Simulation summary

Formula & Space group & Case & Theory & Remark & Result \\
\hline
Zr$_2$Zn$_3$ & P4/mbm & neutral V$_{\mathrm{Zn}}$ center (9-fold site), 30-atom cell & r2SCAN meta-GGA & - & density of states within about 0.4 eV of the Fermi level 0.526 states/eV per atom \\
(001)-oriented Ca$_2$In$_2$Bi$_3$ surface & C2/m & 10.5 Å film & PET-OMAD-S (machine-learned potential) & doubtful & surface energy 0.4 J/m² \\
PdGeS$_2$Se & C2/m & - & DSH & - & theoretical band gap 2.4 eV \\
V$_3$S$_2$ & - & Ti$_{\mathrm{V}}$ center (13-fold site) in a sheet, 16.7% Ti & WC & - & density of states within about 0.4 eV of the Fermi level 0.714 states/eV per atom \\
SnGe$_5$ & P-4m2 & Al$_{\mathrm{Ge}}$ center (site 3 of 6), 1 in 20 & r2SCAN meta-GGA & - & substitution energy 0.2 eV \\
(001)-oriented CuPtSb surface & Cmce & 12.9 Å film & HSE12s & doubtful: it includes the strain energy of another functional's geometry & surface energy 1.2 J/m² \\
Pt$_3$TaTeSe$_7$ & Pm & nanosheet, 2 layers & HSE06+D3(BJ) & - & theoretical band gap 0.0 eV \\
ordered Ga$_{0.625}$Al$_{0.375}$Sb & Cm & - & HSE06 hybrid DFT & - & theoretical widest gap near the Fermi level 1.030 eV; theoretical gap between filled and empty levels 1.030 eV \\
ordered HfSe$_{0.5}$Te$_{1.5}$ & P-3m1 & - & rev-vdW-DF2 & - & shear modulus (Hill average) 20.12 GPa; Young's modulus (Hill average) 48.11 GPa; elastic constant C11 84.51 GPa; elastic constant C12 15.69 GPa; elastic constant C13 8.32 GPa; elastic constant C33 31.48 GPa \\
(001)-oriented VO surface & P4/nmm & 4.5 Å film & mBEEF & - & density of states within about 0.2 eV of the Fermi level 0.546 states/eV per atom; spin polarisation near the Fermi level 66.26 %; largest spin moment on one atom 2.493 μB \\
RhPdAs & P-62m & (10-10) surface, 22.3 Å film & DFT (PBEsol) & - & surface energy 1.6 J/m² \\
Li$_5$HF$_4$ & R-3m & - & N12 & - & theoretical widest gap near the Fermi level 5.259 eV; theoretical gap between filled and empty levels 5.259 eV \\